{"compound": "H-terminated Ge(001)-(2×1)", "system": "neutral Se atom on Ge's site, 1.28 nm² slab cell", "method": "rev-vdW-DF2//r²SCAN+rVV10", "remark": "r2SCAN+rVV10 missed its lab check", "layer-9-to-layer-2 segregation energy, negative values favour segregation [eV]": -0.26, "E_seg, 9th → 3rd layer, between dimer rows (negative if favorable) [eV]": -0.07, "ΔE_seg (L9 → L4, trough site between dimer rows), <0 favourable [eV]": -0.10, "layer-9-to-layer-4 segregation energy, beneath-dimer-row position, negative values favour segregation [eV]": 0.11, "energy of the atom in the sixth layer relative to the ninth layer [eV]": 0.02, "ΔE_seg(9→1), site H lost to the gas phase as ½ H₂, negative = favourable [eV]": -1.20}
{"compound": "Si(001)-(2×1):H at an in-plane strain of −1.5%", "system": "neutral N atom on Si's site, 2.29 nm² slab cell", "method": "HSE06-D3(BJ)//r²SCAN+rVV10", "remark": "r2SCAN+rVV10 missed its lab check; includes a rearrangement of the surface; the dopant has lost some of that site's bonds", "layer-9-to-layer-2 segregation energy, negative values favour segregation [eV]": -0.83}